Simulation summary

bare AlN(10-10), surface Al atom (bonded to H and 3 N; 0.1 Å below the adsorbate-free surface's top heavy atom) beside intact adsorbed SiH3(NMe2), coverage 1.08 per nm² / PBEsol ΔSCF on r2SCAN+rVV10 geometries (remark: its lab check passed, but had no case like this; at best metastable, as a reacted form is lower) / XPS chemical shift of Al 2p3/2 from the substrate component: -0.15 eV
bare a-Al$_{2}$O$_{3}$, surface Al atom (bonded to 3 O, and to S of the adsorbate; 0.2 Å below the adsorbate-free surface's top heavy atom) beside intact adsorbed EtSH, coverage = 0.90/nm2 / r2SCAN ΔSCF on r2SCAN+rVV10 geometries (remark: its lab check passed, but had no case like this; one small patch, and a learned potential made the glass; at best metastable, as a reacted form is lower) / XPS chemical shift of Al 2p3/2 from the substrate component: -0.70 eV / initial-state term of ΔE$_{B}$(Al 2p3/2) relative to the substrate line: -0.86 eV / final-state component of the Al 2p3/2 CLS (referenced to the substrate line): 0.16 eV